{"compound": "LaC", "space_group": "C2/m, monoclinic", "method": "r²SCAN", "400–700 nm absorption cross section per volume of a sphere in water in the small-particle limit [μm²/μm³]": 25, "700–1350 nm absorption cross section per volume of a sphere in water in the small-particle limit [μm²/μm³]": 7.8}
{"compound": "SrTiPd6", "space_group": "P4/mmm", "method": "r²SCAN", "400–700 nm absorption cross section per volume of a sphere in water in the small-particle limit [μm²/μm³]": 13, "700–1350 nm absorption cross section per volume of a sphere in water in the small-particle limit [μm²/μm³]": 2.7}
{"compound": "FeNiP", "space_group": "P4/nmm, tetragonal", "method": "r²SCAN", "400–700 nm absorption cross section per volume of a sphere in water in the small-particle limit [μm²/μm³]": 14, "700–1350 nm absorption cross section per volume of a sphere in water in the small-particle limit [μm²/μm³]": 4.4}
{"compound": "MnPdZnGa", "space_group": "F-43m, cubic", "method": "r²SCAN", "400–700 nm absorption cross section per volume of a sphere in water in the small-particle limit [μm²/μm³]": 21, "700–1350 nm absorption cross section per volume of a sphere in water in the small-particle limit [μm²/μm³]": 8.4}
{"compound": "Ho2Au2Sn", "space_group": "P42/mnm", "method": "r²SCAN", "400–700 nm absorption cross section per volume of a sphere in water in the small-particle limit [μm²/μm³]": 16, "700–1350 nm absorption cross section per volume of a sphere in water in the small-particle limit [μm²/μm³]": 4.0}
{"compound": "Sr2Ir12Si7", "space_group": "P-6", "method": "r²SCAN", "400–700 nm absorption cross section per volume of a sphere in water in the small-particle limit [μm²/μm³]": 13, "700–1350 nm absorption cross section per volume of a sphere in water in the small-particle limit [μm²/μm³]": 4.0}
{"compound": "Sc6AgGa5", "space_group": "Cmmm, orthorhombic", "method": "r²SCAN", "400–700 nm absorption cross section per volume of a sphere in water in the small-particle limit [μm²/μm³]": 15, "700–1350 nm absorption cross section per volume of a sphere in water in the small-particle limit [μm²/μm³]": 3.7}
{"compound": "NH4Te2", "space_group": "I-42m", "method": "r2SCAN+rVV10", "400–700 nm absorption cross section per volume of a sphere in water in the small-particle limit [μm²/μm³]": 15, "700–1350 nm absorption cross section per volume of a sphere in water in the small-particle limit [μm²/μm³]": 0.38}
{"compound": "Sc2GaAl", "space_group": "P4/mmm, tetragonal", "method": "r²SCAN", "400–700 nm absorption cross section per volume of a sphere in water in the small-particle limit [μm²/μm³]": 13, "700–1350 nm absorption cross section per volume of a sphere in water in the small-particle limit [μm²/μm³]": 3.4}
{"compound": "CaPt2Cu3", "space_group": "P6/mmm", "method": "r²SCAN", "400–700 nm absorption cross section per volume of a sphere in water in the small-particle limit [μm²/μm³]": 22, "700–1350 nm absorption cross section per volume of a sphere in water in the small-particle limit [μm²/μm³]": 6.0}
{"compound": "Hf2CrAl", "space_group": "P4/mmm", "method": "r²SCAN", "400–700 nm absorption cross section per volume of a sphere in water in the small-particle limit [μm²/μm³]": 7.9, "700–1350 nm absorption cross section per volume of a sphere in water in the small-particle limit [μm²/μm³]": 3.5}
{"compound": "1T-HfTe2", "method": "r2SCAN+rVV10", "400–700 nm absorption cross section per volume of a sphere in water in the small-particle limit [μm²/μm³]": 19, "700–1350 nm absorption cross section per volume of a sphere in water in the small-particle limit [μm²/μm³]": 3.0}
{"compound": "Y6Ag5Sb", "space_group": "Immm", "method": "r²SCAN", "400–700 nm absorption cross section per volume of a sphere in water in the small-particle limit [μm²/μm³]": 23, "700–1350 nm absorption cross section per volume of a sphere in water in the small-particle limit [μm²/μm³]": 8.0}
{"compound": "Hf4Ru2In5", "space_group": "P2/m, monoclinic", "method": "r²SCAN", "400–700 nm absorption cross section per volume of a sphere in water in the small-particle limit [μm²/μm³]": 13, "700–1350 nm absorption cross section per volume of a sphere in water in the small-particle limit [μm²/μm³]": 4.4}
{"compound": "YMg2Au4Ga", "space_group": "R-3m, rhombohedral", "method": "r²SCAN", "400–700 nm absorption cross section per volume of a sphere in water in the small-particle limit [μm²/μm³]": 14, "700–1350 nm absorption cross section per volume of a sphere in water in the small-particle limit [μm²/μm³]": 4.0}
{"compound": "CaAg2Ge2", "space_group": "I4/mmm", "method": "r²SCAN", "400–700 nm absorption cross section per volume of a sphere in water in the small-particle limit [μm²/μm³]": 16, "700–1350 nm absorption cross section per volume of a sphere in water in the small-particle limit [μm²/μm³]": 12}
{"compound": "Sc2CrAl3", "space_group": "P63/mmc, hexagonal", "method": "r²SCAN", "400–700 nm absorption cross section per volume of a sphere in water in the small-particle limit [μm²/μm³]": 16, "700–1350 nm absorption cross section per volume of a sphere in water in the small-particle limit [μm²/μm³]": 4.0}
{"compound": "SrAgSi", "space_group": "I-4m2, tetragonal", "method": "r²SCAN", "400–700 nm absorption cross section per volume of a sphere in water in the small-particle limit [μm²/μm³]": 26, "700–1350 nm absorption cross section per volume of a sphere in water in the small-particle limit [μm²/μm³]": 9.6}
{"compound": "La3Pd7Au2", "space_group": "R-3m, rhombohedral", "method": "r²SCAN", "400–700 nm absorption cross section per volume of a sphere in water in the small-particle limit [μm²/μm³]": 15, "700–1350 nm absorption cross section per volume of a sphere in water in the small-particle limit [μm²/μm³]": 4.7}
{"compound": "La2YRu", "space_group": "Pnma, orthorhombic", "method": "r²SCAN", "400–700 nm absorption cross section per volume of a sphere in water in the small-particle limit [μm²/μm³]": 14, "700–1350 nm absorption cross section per volume of a sphere in water in the small-particle limit [μm²/μm³]": 5.0}
{"compound": "TaNi3Se4", "space_group": "P-43m, cubic", "method": "r²SCAN", "400–700 nm absorption cross section per volume of a sphere in water in the small-particle limit [μm²/μm³]": 7.8, "700–1350 nm absorption cross section per volume of a sphere in water in the small-particle limit [μm²/μm³]": 11}
{"compound": "Y3MgAg4", "space_group": "P4/mmm", "method": "r²SCAN", "400–700 nm absorption cross section per volume of a sphere in water in the small-particle limit [μm²/μm³]": 32, "700–1350 nm absorption cross section per volume of a sphere in water in the small-particle limit [μm²/μm³]": 5.9}
{"compound": "Mg6ZnGa2", "space_group": "Immm, orthorhombic", "method": "r²SCAN", "400–700 nm absorption cross section per volume of a sphere in water in the small-particle limit [μm²/μm³]": 13, "700–1350 nm absorption cross section per volume of a sphere in water in the small-particle limit [μm²/μm³]": 6.6}
{"compound": "Ni3P", "space_group": "Cmcm, orthorhombic", "method": "r²SCAN", "400–700 nm absorption cross section per volume of a sphere in water in the small-particle limit [μm²/μm³]": 18, "700–1350 nm absorption cross section per volume of a sphere in water in the small-particle limit [μm²/μm³]": 5.0}